Calculated properties

Task: estimate the r2SCAN+rVV10 result for MgGeI$_4$ (No. 11).
Answer: largest principal effective mass of holes 7.07 m_e, energy separation between the highest and second-highest valence bands at the VBM k-point 0.32 eV, minimum CB to CB+1 separation ΔE$_{min}$ around the CBM 0.04 eV, minimum splitting between the top two valence bands near the VBM 0.09 eV, conduction-band effective mass in the lightest intralayer direction 0.24 m_e and intralayer anisotropy factor of m$_e$* (largest/smallest) 7.9

Task: estimate the DFT (r2SCAN) result for Ra2Pb(BO3)2 (C2/m).
Answer: largest principal effective mass of holes 16.15 m_e, energy separation between the highest and second-highest valence bands at the VBM k-point 1.04 eV, minimum CB to CB+1 separation ΔE$_{min}$ around the CBM 0.79 eV and minimum splitting between the top two valence bands near the VBM 0.87 eV

Q: What does r2SCAN+rVV10 give for GaTeBr (No. 156)?
A: The largest principal effective mass of holes is 2.61 m_e, the energy separation between the highest and second-highest valence bands at the VBM k-point is 0.00 eV, the minimum CB to CB+1 separation ΔE$_{min}$ around the CBM is 1.40 eV, the minimum splitting between the top two valence bands near the VBM is 0.00 eV and the mean conduction-band effective mass parallel to the layers is 0.32 m_e.

Task: estimate the r2SCAN+rVV10 result for BaNaSb (No. 62).
Answer: largest principal effective mass of holes 1.20 m_e, energy separation between the highest and second-highest valence bands at the VBM k-point 0.02 eV, minimum CB to CB+1 separation ΔE$_{min}$ around the CBM 0.36 eV, minimum splitting between the top two valence bands near the VBM 0.00 eV and mean effective mass m* of the heavier charge carrier 0.74 m_e

Task: estimate the r2SCAN+rVV10 result for TlOBr (Pmmn).
Answer: largest principal effective mass of holes 5.84 m_e, energy separation between the highest and second-highest valence bands at the VBM k-point 0.14 eV, minimum CB to CB+1 separation ΔE$_{min}$ around the CBM 2.31 eV, minimum splitting between the top two valence bands near the VBM 0.00 eV and mean conduction-band effective mass parallel to the layers 0.21 m_e

Q: What does DFT (r2SCAN) give for SbOI (No. 64)?
A: The largest principal effective mass of holes is 2.80 m_e, the energy separation between the highest and second-highest valence bands at the VBM k-point is 0.11 eV, the minimum CB to CB+1 separation ΔE$_{min}$ around the CBM is 0.00 eV, the minimum splitting between the top two valence bands near the VBM is 0.00 eV, the splitting between the spin-up and spin-down conduction band minima is 0.00 eV and the energy separation between the VBM and the opposite-spin valence band edge is 0.00 eV.

Task: estimate the r2SCAN+D4 result for Al$_3$SiCN$_3$ (No. 31) (remark: or more).
Answer: largest principal effective mass of holes 50 m_e

Q: What does a calculation of effective masses (r2SCAN on HSE06+D3's structure, without spin-orbit coupling) give for Sn$_4$Cu$_3$Te$_2$I$_7$ (No. 156)?
A: The largest principal effective mass of holes is 28.89 m_e, the energy separation between the highest and second-highest valence bands at the VBM k-point is 0.05 eV, the minimum CB to CB+1 separation ΔE$_{min}$ around the CBM is 0.25 eV and the minimum splitting between the top two valence bands near the VBM is 0.02 eV.

Task: estimate the r2SCAN+rVV10 result for Ga$_2$MnSe$_4$ (No. 82).
Answer: largest principal effective mass of holes 1.85 m_e, energy separation between the highest and second-highest valence bands at the VBM k-point 0.26 eV, minimum CB to CB+1 separation ΔE$_{min}$ around the CBM 0.06 eV and minimum splitting between the top two valence bands near the VBM 0.04 eV

Q: What does r2SCAN+rVV10 give for HfSeS (No. 216)?
A: The largest principal effective mass of holes is 0.71 m_e, the energy separation between the highest and second-highest valence bands at the VBM k-point is 0.00 eV and the limited DOS effective mass of electrons is 0.50 m_e.

Q: What does DFT (r2SCAN) give for BiNaO$_2$ (No. 15)?
A: The largest principal effective mass of holes is 2.98 m_e, the energy separation between the highest and second-highest valence bands at the VBM k-point is 0.69 eV, the minimum CB to CB+1 separation ΔE$_{min}$ around the CBM is 1.54 eV and the minimum splitting between the top two valence bands near the VBM is 0.65 eV.

Q: What does DFT (r2SCAN) give for CdNaP (No. 62)?
A: The largest principal effective mass of holes is 1.12 m_e, the energy separation between the highest and second-highest valence bands at the VBM k-point is 0.04 eV, the minimum CB to CB+1 separation ΔE$_{min}$ around the CBM is 0.42 eV, the minimum splitting between the top two valence bands near the VBM is 0.00 eV, the splitting between the spin-up and spin-down conduction band minima is 0.00 eV and the energy separation between the VBM and the opposite-spin valence band edge is 0.00 eV.

Task: estimate the DFT (r2SCAN) result for orthorhombic AlAgO$_2$.
Answer: largest principal effective mass of holes 6.729 m_e and energy separation between the highest and second-highest valence bands at the VBM k-point 0.00 eV

Task: estimate the r2SCAN+rVV10 result for CsIO$_3$ (No. 217).
Answer: largest principal effective mass of holes 0.62 m_e, energy separation between the highest and second-highest valence bands at the VBM k-point 0.88 eV, minimum CB to CB+1 separation ΔE$_{min}$ around the CBM 0.00 eV, minimum splitting between the top two valence bands near the VBM 0.77 eV, splitting between the spin-up and spin-down conduction band minima 0.00 eV and energy separation between the VBM and the opposite-spin valence band edge 0.00 eV

Q: What does DFT (r2SCAN) give for PbAgCs$_2$Cl$_5$ (No. 46)?
A: The largest principal effective mass of holes is 34.44 m_e, the energy separation between the highest and second-highest valence bands at the VBM k-point is 0.02 eV, the minimum CB to CB+1 separation ΔE$_{min}$ around the CBM is 0.00 eV, the minimum splitting between the top two valence bands near the VBM is 0.00 eV, the splitting between the spin-up and spin-down conduction band minima is 0.00 eV and the energy separation between the VBM and the opposite-spin valence band edge is 0.00 eV.

Q: What does r2SCAN+rVV10 give for In$_3$AsSe$_3$ (No. 25)?
A: The largest principal effective mass of holes is 43.44 m_e, the energy separation between the highest and second-highest valence bands at the VBM k-point is 0.73 eV, the minimum CB to CB+1 separation ΔE$_{min}$ around the CBM is 1.50 eV and the minimum splitting between the top two valence bands near the VBM is 0.53 eV.

Task: estimate the DFT (r2SCAN) result for proustite (Ag$_3$AsS$_3$).
Answer: largest principal effective mass of holes 1.08 m_e, energy separation between the highest and second-highest valence bands at the VBM k-point 1.36 eV, minimum CB to CB+1 separation ΔE$_{min}$ around the CBM 0.46 eV, minimum splitting between the top two valence bands near the VBM 1.18 eV and mean effective mass m* of the heavier charge carrier 0.57 m_e

Task: estimate the r2SCAN+rVV10 result for Pb$_3$BaS$_4$ (No. 139).
Answer: largest principal effective mass of holes 0.21 m_e, energy separation between the highest and second-highest valence bands at the VBM k-point 0.35 eV, minimum CB to CB+1 separation ΔE$_{min}$ around the CBM 0.12 eV, minimum splitting between the top two valence bands near the VBM 0.21 eV and mean effective mass m* of the heavier charge carrier 0.21 m_e

Q: What does r2SCAN+rVV10 give for ICl (No. 14)?
A: The largest principal effective mass of holes is 5.93 m_e, the energy separation between the highest and second-highest valence bands at the VBM k-point is 0.12 eV, the minimum CB to CB+1 separation ΔE$_{min}$ around the CBM is 0.00 eV, the minimum splitting between the top two valence bands near the VBM is 0.00 eV, the splitting between the spin-up and spin-down conduction band minima is 0.00 eV and the energy separation between the VBM and the opposite-spin valence band edge is 0.00 eV.

Q: What does DFT (r2SCAN) give for ellisite (Tl3AsS3) (R3m)?
A: The largest principal effective mass of holes is 1.37 m_e, the energy separation between the highest and second-highest valence bands at the VBM k-point is 0.75 eV, the minimum CB to CB+1 separation ΔE$_{min}$ around the CBM is 0.77 eV, the minimum splitting between the top two valence bands near the VBM is 0.00 eV and the mean effective mass m* of the heavier charge carrier is 1.08 m_e.

Task: estimate the r2SCAN+rVV10 result for ordered Sn$_{0.5}$Ge$_{0.5}$S (No. 26).
Answer: largest principal effective mass of holes 1.04 m_e, energy separation between the highest and second-highest valence bands at the VBM k-point 0.40 eV, minimum CB to CB+1 separation ΔE$_{min}$ around the CBM 0.30 eV, minimum splitting between the top two valence bands near the VBM 0.25 eV, splitting between the spin-up and spin-down conduction band minima 0.00 eV and energy separation between the VBM and the opposite-spin valence band edge 0.00 eV

Q: What does r2SCAN+rVV10 give for Hg2UO4 (P2/m)?
A: The largest principal effective mass of holes is 1.32 m_e, the hole DOS mass is 1.04 m_e, the energy separation between the highest and second-highest valence bands at the VBM k-point is 0.71 eV, the minimum splitting between the top two valence bands near the VBM is 0.55 eV, the ratio of largest to smallest in-plane hole effective mass is 1.2 and the lightest in-plane hole effective mass is 0.95 m_e.

Q: What does DFT (r2SCAN) give for AuCl (No. 141)?
A: The largest principal effective mass of holes is 1.93 m_e, the energy separation between the highest and second-highest valence bands at the VBM k-point is 0.66 eV, the minimum CB to CB+1 separation ΔE$_{min}$ around the CBM is 0.04 eV, the minimum splitting between the top two valence bands near the VBM is 0.57 eV, the highest conduction- or valence-band effective mass m* in any direction with the r2SCAN functional is 1.93 m_e and the larger of the electron and hole density-of-states effective masses (r2SCAN) is 0.91 m_e.

Q: What does DFT (r2SCAN) give for ordered In$_{0.25}$Ga$_{2.75}$BO$_6$ (No. 6) (remark: or more)?
A: The largest principal effective mass of holes is 50 m_e.

Task: estimate the DFT (r2SCAN) result for AgI (F-43m).
Answer: largest principal effective mass of holes 0.86 m_e, energy separation between the highest and second-highest valence bands at the VBM k-point 0.00 eV, minimum CB to CB+1 separation ΔE$_{min}$ around the CBM 4.35 eV, minimum splitting between the top two valence bands near the VBM 0.00 eV, splitting between the spin-up and spin-down conduction band minima 0.00 eV and energy separation between the VBM and the opposite-spin valence band edge 0.00 eV

Q: What does DFT (r2SCAN) give for β-Si$_3$N$_4$?
A: The largest principal effective mass of holes is 1.85 m_e, the energy separation between the highest and second-highest valence bands at the VBM k-point is 1.17 eV, the minimum CB to CB+1 separation ΔE$_{min}$ around the CBM is 0.20 eV, the minimum splitting between the top two valence bands near the VBM is 0.52 eV, the splitting between the spin-up and spin-down conduction band minima is 0.00 eV and the energy separation between the VBM and the opposite-spin valence band edge is 0.00 eV.

Task: estimate the r2SCAN+rVV10 result for GeAsP (No. 26).
Answer: largest principal effective mass of holes 1.35 m_e, energy separation between the highest and second-highest valence bands at the VBM k-point 0.27 eV, minimum CB to CB+1 separation ΔE$_{min}$ around the CBM 0.00 eV, minimum splitting between the top two valence bands near the VBM 0.00 eV and limited DOS effective mass of electrons 1.63 m_e

Task: estimate the DFT (r2SCAN) result for NbS2Br2 (C2/m).
Answer: largest principal effective mass of holes 9.54 m_e, energy separation between the highest and second-highest valence bands at the VBM k-point 1.12 eV, minimum CB to CB+1 separation ΔE$_{min}$ around the CBM 0.49 eV, minimum splitting between the top two valence bands near the VBM 0.78 eV and r2SCAN hole effective mass averaged in the layer plane 4.13 m_e

Task: estimate the DFT (r2SCAN) result for half-Heusler IrTiSb.
Answer: largest principal effective mass of holes 0.92 m_e, energy separation between the highest and second-highest valence bands at the VBM k-point 0.00 eV, minimum CB to CB+1 separation ΔE$_{min}$ around the CBM 0.50 eV and minimum splitting between the top two valence bands near the VBM 0.00 eV

Task: estimate the DFT (r2SCAN) result for NbTa$_2$N$_3$S$_3$ (No. 2).
Answer: largest principal effective mass of holes 3.52 m_e, energy separation between the highest and second-highest valence bands at the VBM k-point 0.48 eV, minimum CB to CB+1 separation ΔE$_{min}$ around the CBM 0.02 eV, minimum splitting between the top two valence bands near the VBM 0.39 eV, splitting between the spin-up and spin-down conduction band minima 0.00 eV and energy separation between the VBM and the opposite-spin valence band edge 0.00 eV

Task: estimate the DFT (r2SCAN) result for GeCl$_2$ (No. 14).
Answer: largest principal effective mass of holes 19.76 m_e, hole DOS mass 3.88 m_e, energy separation between the highest and second-highest valence bands at the VBM k-point 0.02 eV and minimum splitting between the top two valence bands near the VBM 0.00 eV

Task: estimate the DFT (r2SCAN) result for FeLu$_2$N$_3$ (No. 71).
Answer: largest principal effective mass of holes 1.69 m_e, energy separation between the highest and second-highest valence bands at the VBM k-point 0.15 eV, minimum CB to CB+1 separation ΔE$_{min}$ around the CBM 0.32 eV and minimum splitting between the top two valence bands near the VBM 0.00 eV